{"compound": "MnTiSe4", "space_group": "C2/m", "method": "HSE", "net moment [μB/atom]": 0.51}
{"compound": "VZrHf2N4", "space_group": "Pmmm", "system": "at a pressure of 12 GPa", "method": "HSE", "net moment [μB/atom]": 0.25}
{"compound": "Ni4Pd5", "space_group": "Immm", "system": "uniaxial strain ε = +2% along [100]", "method": "GGA-PBEsol", "net moment [μB/atom]": 0.50}
{"compound": "Au2Mn", "space_group": "C2/m", "system": "cell parameters taken from MnPd2", "method": "r²SCAN", "net moment [μB/atom]": 0.00, "observed": "unstrained Au2Mn (tetragonal, I4/mmm): saturation moment per atom = 1.13 μB (in a saturating field, field-induced ferromagnetic state, fields up to 300 kOe, pulsed-field magnetization)"}
{"compound": "IrSr2O4", "space_group": "I4/mmm", "method": "DFT-LDA", "net moment [μB/atom]": 0.00, "observed": "IrSr2O4 (I41/acd): saturation moment per atom = 0.0071 μB (polycrystal, 5 K, weak ferromagnet, value at 70 kOe, magnetometry)"}
{"compound": "AlTi2BaO6", "space_group": "Cm", "method": "MS-PBEl", "net moment [μB/atom]": 0.10}
{"compound": "Sn2Mn", "space_group": "I4/mcm", "system": "uniaxial strain ε = +2.4% along [001]", "method": "GGA-PBEsol", "net moment [μB/atom]": 0.70}
{"compound": "CoBaSeSO8", "space_group": "Cm", "system": "up-up-down magnetic order", "method": "HSE", "net moment [μB/atom]": 0.08}